Computed values

[PBEsol] NiSi [Pnma], random distribution of V on the Ni sublattice, defect concentration 6% on the Ni sublattice, 3.1 per 100 sites overall, FM starting configuration: typical nearest-neighbor distance d(V–V) = 4.16 Å, typical shortest V–Ni distance for each V atom = 2.64 Å, typical shortest V–Si distance for each V atom = 2.33 Å, typical nearest-neighbor distance d(Ni–Ni) = 2.64 Å, typical shortest Ni–Si distance for each Ni atom = 2.27 Å, typical nearest-neighbor distance d(Si–Si) = 2.62 Å